Bi2Ge3Se6 in Cm, No. 8 by r2SCAN+D4, at 0 K, by one route -> spontaneous polarisation 39.4 μC/cm²
NbSI3 in C2 by r2SCAN+rVV10, at 0 K, by one route -> spontaneous polarisation 33.0 μC/cm²